* smithsonite (zinc carbonate) in R-3c, at 6 GPa: DFT-LDA computed smallest direct gap 4.641 eV
* gallium monoxide in Imm2, +0.5% uniaxial strain along [010]: r2SCAN meta-GGA (remark: without LO-TO splitting) highest zone-center phonon 646 cm⁻¹
* ZnSiPSb in Cc: HISS+SOC computed smallest direct gap 1.628 eV
* Au2HgCl2Br2 in C2: MVS hole mass (harmonic mean over directions) 1.561 m_e
* Nb2IrCu in P4/mmm, on the lattice of Nb2IrPd: r2SCAN meta-GGA mean distance to the nearest neighbour 2.808 Å, mean distance from the Cu site to its 12 nearest neighbours 2.847 Å
* WNb2VC4 in Pmm2: DFT (PBEsol) formation energy -0.2 eV per atom
* RuNi3Al4 in Im-3m: DFT (PBEsol) formation energy -0.7 eV per atom
* Au7Zn in Fm-3m: HSE06 hybrid DFT computed band gap 0.0 eV
* MgZnO2 in R-3m, +0.8% uniaxial strain along [0001]: MACE-MPA-0 (machine-learned potential) energy relative to the unstrained cell 0.513 meV/atom, uniaxial stress, positive in tension 2.076 GPa
* YOsGe3 in I4mm: DFT (PBEsol) volume 19 Å³ per atom
* Hg4Se3Te in R3m, +2.4% biaxial strain in the (11-20) plane: PET-MAD-S 1.6 (machine-learned potential) energy relative to the unstrained cell 7.436 meV/atom, mean in-plane stress, positive in tension 1.566 GPa
* SnGe4Se4Te in R3m, +1.5% biaxial strain in the (0001) plane: DFT-LDA energy relative to the unstrained cell 3.388 meV/atom, mean in-plane stress, positive in tension 1.536 GPa
* CrSn4 in Im-3m, on the lattice of CrAl4: DFT (PBEsol) (remark: without LO-TO splitting) highest zone-center phonon 428 cm⁻¹
* CaRh2GaGe in I4mm: DFT (PBEsol) volume 18 Å³ per atom
* stannite Cu2HgSnS4: DFT (PBEsol) formation energy -0.3 eV per atom
* Y2InN in P63/mmc: vdW-DF2 (remark: doubtful: it includes the strain energy of another functional's geometry) formation energy -1.0 eV per atom